Calculated properties

We ran PW6B95-D3(BJ)//ωB97X-D3(BJ) on the reactant adduct in the vapor-phase protolysis step CuCl + HCOOH → Cu(HCOO) + HCl (singlet) (remark: not checked against measurements) and found that its enthalpy at 298 K relative to the separated reactants is -115.6 kJ/mol.
When an intermediate of the gas-phase ligand exchange IrCp(CO)2 + AlH3 → IrH(CO)2 + AlH2Cp (singlet, with both the old and the new bonds) is calculated with ωB97M-V//ωB97X-D3(BJ) (remark: not checked against measurements), the enthalpy at 298 K relative to the separated reactants is -55.9 kJ/mol.
We ran PBE0-D3(BJ)//ωB97X-D3(BJ) on the reactant-side complex (gas-phase ligand exchange, Rh(CH2CHCH2)3 + Al(CH3)3 → Rh(CH2CHCH2)2(CH3) + Al(CH2CHCH2)(CH3)2) (singlet) (remark: not checked against measurements) and found that its enthalpy at 298 K relative to the separated reactants is -32.1 kJ/mol.
When the product complex of the gas-phase abstraction MoOCl3 + CH3 → MoOCl2 + CH3Cl (triplet) is calculated with PBE0-D3(BJ)//ωB97X-D3(BJ) (remark: not checked against measurements), the enthalpy at 298 K relative to the separated reactants is -64.5 kJ/mol.
When the reactant complex of the gas-phase ligand exchange InCl3 + SiH2Cl2 → InHCl2 + SiHCl3 (singlet) is calculated with r²SCAN-D4//ωB97X-D3(BJ) (remark: not checked against measurements), the enthalpy at 298 K relative to the separated reactants is -33.9 kJ/mol.
When the reactant-complex minimum on the gas-phase potential energy surface for HfI4 + SiH3NHSiH3 → Hf(N(SiH3)2)I3 + HI (singlet; second reactant: a molecular model of an imide bridge; surface modeled: silicon nitride) is calculated with PBE0-D3(BJ)//ωB97X-D3(BJ) (remark: not checked against measurements), the enthalpy at 298 K relative to the separated reactants is -58.9 kJ/mol.
We ran r²SCAN-D4//ωB97X-D3(BJ) on the reactant complex of the gas-phase abstraction Ru(CH2CHCHCH2)(PhEt) + H → Ru(cyclo[C(CHCH3)CHCHCHCHCH])(CH2CHCHCH2) + H2 (doublet; PhEt: ethylbenzene) (remark: not checked against measurements) and found that its enthalpy at 298 K relative to the separated reactants is -95.0 kJ/mol.
We ran r²SCAN-D4//ωB97X-D3(BJ) on the reactant complex of the gas-phase protolysis ScBr3 + CH3OH → Sc(CH3O)Br2 + HBr (singlet) (remark: not checked against measurements) and found that its enthalpy at 298 K relative to the separated reactants is -137.6 kJ/mol.
When the exit-channel complex of the gas-phase RhCl3 + BH3 → RhHCl2 + BH2Cl ligand exchange (singlet) is calculated with PBE0-D3(BJ)//ωB97X-D3(BJ) (remark: not checked against measurements; a ground state's spin is unsure), the enthalpy at 298 K relative to the separated reactants is -255.1 kJ/mol.
We ran ωB97M-V//ωB97X-D3(BJ) on the product complex of the gas-phase reaction Hf(N(CH3)2)3Cp + Si(OH)(NH2)3 → Hf(OSi(NH2)3)(N(CH3)2)3 + CpH (singlet; second reactant: a molecular model of a silanol on nitride; surface modeled: silicon nitride) (remark: not checked against measurements) and found that its enthalpy at 298 K relative to the separated reactants is -45.9 kJ/mol.
When an intermediate of the gas-phase protolysis RhF6 + HI → RhF5I + HF (quartet, whose only reacting bonds are the old Rh-F and the new H-F) is calculated with PW6B95-D3(BJ)//ωB97X-D3(BJ) (remark: not checked against measurements), the enthalpy at 298 K relative to the separated reactants is -242.2 kJ/mol.
We ran PW6B95-D3(BJ)//ωB97X-D3(BJ) on the RhCl(CO)2···SiH3N(CH3)2 reactant complex on the gas-phase ligand-exchange pathway to Rh(N(CH3)2)(CO)2 + SiH3Cl (singlet) (remark: not checked against measurements) and found that its enthalpy at 298 K relative to the separated reactants is -129.7 kJ/mol.
We ran ωB97M-V//ωB97X-D3(BJ) on the reactant complex for Al(CH3)3 + cyclo[OSiH2OSiH2OSiH2OSiH2] → Al(OSiH2OSiH2OSiH2OSiH2CH3)(CH3)2 in the gas phase (singlet; second reactant: a molecular model of a siloxane ring of four Si; surface modeled: silica) (remark: not checked against measurements) and found that its enthalpy at 298 K relative to the separated reactants is -59.6 kJ/mol.
When the pre-reaction complex of the gas-phase insertion RhCl(PF3)2 + SiF2 → Rh(SiClF2)(PF3)2 (singlet) is calculated with r²SCAN-D4//ωB97X-D3(BJ) (remark: not checked against measurements), the enthalpy at 298 K relative to the separated reactants is -170.4 kJ/mol.
We ran PBE0-D3(BJ)//ωB97X-D3(BJ) on the reactant complex for gas-phase abstraction from BCl3 by SiCl3 to give BCl2 and SiCl4 (doublet) (remark: not checked against measurements) and found that its enthalpy at 298 K relative to the separated reactants is -28.1 kJ/mol.
We ran ωB97M-V//ωB97X-D3(BJ) on an intermediate in the gas-phase ligand-exchange reaction MoO2I2 + Al(CH3)2Cl → MoO2ClI + Al(CH3)2I (singlet, with both the old and the new bonds) (remark: not checked against measurements) and found that its enthalpy at 298 K relative to the separated reactants is -40.4 kJ/mol.
When the reactant-side complex (gas-phase ligand exchange, WOF4 + SiH2Cl2 → WOClF3 + SiH2ClF) (singlet) is calculated with r²SCAN-D4//ωB97X-D3(BJ) (remark: not checked against measurements), the enthalpy at 298 K relative to the separated reactants is -27.0 kJ/mol.
When the reactant complex of the gas-phase ligand exchange Ir(C2H4)2Cp + AlH3 → IrH(C2H4)2 + AlH2Cp (singlet) is calculated with PBE0-D3(BJ)//ωB97X-D3(BJ) (remark: not checked against measurements), the enthalpy at 298 K relative to the separated reactants is -82.4 kJ/mol.
We ran PBE0-D3(BJ)//ωB97X-D3(BJ) on the exit-channel complex of the gas-phase Zn(C2H5)2 + BH3 → ZnH(C2H5) + BH2CH2CH3 ligand exchange (singlet) (remark: not checked against measurements) and found that its enthalpy at 298 K relative to the separated reactants is -167.2 kJ/mol.
When the product complex of the gas-phase ligand exchange MoF5 + AlCl3 → MoClF4 + AlCl2F (doublet) is calculated with ωB97M-V//ωB97X-D3(BJ) (ωB97X-V for some structures) (remark: not checked against measurements), the enthalpy at 298 K relative to the separated reactants is -177.9 kJ/mol.
We ran PW6B95-D3(BJ)//ωB97X-D3(BJ) on the product complex of the gas-phase protolysis Cu(hfac)(vtms) + HCl → Cu(vtms)Cl + Hhfac (singlet; Hhfac: hexafluoroacetylacetone (enol), hfac: hexafluoroacetylacetonate, vtms: vinyltrimethylsilane, SiC5H12) (remark: not checked against measurements) and found that its enthalpy at 298 K relative to the separated reactants is -22.6 kJ/mol.
When the reactant complex of the gas-phase oxidative addition Ru(cymene) + HCl → RuH(cymene)Cl (triplet; cymene: p-cymene) is calculated with ωB97M-V//ωB97X-D3(BJ) (ωB97X-V for some structures) (remark: not checked against measurements), the enthalpy at 298 K relative to the separated reactants is -45.9 kJ/mol.
When the reactant complex of the gas-phase ligand exchange Pt(MeCp)(CH3)3 + AlI3 → Pt(MeCp)(CH3)2I + Al(CH3)I2 (singlet) is calculated with PBE0-D3(BJ)//ωB97X-D3(BJ) (remark: not checked against measurements), the enthalpy at 298 K relative to the separated reactants is -107.4 kJ/mol.
When the reactant complex of the gas-phase reaction Ru(chd)(CO)2 + C6H5OH → RuH(OC6H5)(chd)(CO)2 (singlet; second reactant: a molecular model of a phenolic hydroxyl; surface modeled: an oxidised carbon mask, or a resist; chd: 1,3-cyclohexadiene) is calculated with ωB97M-V//ωB97X-D3(BJ) (remark: not checked against measurements), the enthalpy at 298 K relative to the separated reactants is -72.8 kJ/mol.